Simulation summary

## strontium carbonate (R3m, #160), compare: structure
BEEF-vdW results
formation energy calculated with the BEEF-vdW functional: -2.298 eV per atom
Bayesian error estimate for the energy of formation (BEEF-vdW): 0.175 eV per atom
E − E_ref in BEEF-vdW (ref: lower-energy structure in the trial report): 37 meV/atom
BEEF-vdW error estimate for the energy above the trial's reported lower-lying structure: 2 meV/atom
fraction of the ensemble placing it below the lower-energy structure in its trial report: 0.0 %
expt.: SrCO3 (Pnma): formation enthalpy = -1218.4 kJ/mol (298 K)

## Cs2Cr3ThO12 (R32, #155)
r2SCAN meta-GGA results
mass per unit volume: 3.93 g cm⁻³
signed distance to the hull of all other phases (positive above): 13 meV/atom
energy of cohesion: 5.20 eV per atom

## Ba4Bi2Te (I4/mmm, #139)
r2SCAN meta-GGA results
mass per unit volume: 4.94 g cm⁻³
signed distance to the hull of all other phases (positive above): 314 meV/atom
energy of cohesion: 3.27 eV per atom

## Ba7Al4Ge9 (Fmm2, #42)
r2SCAN meta-GGA results
calculated energy band gap: 0.00 eV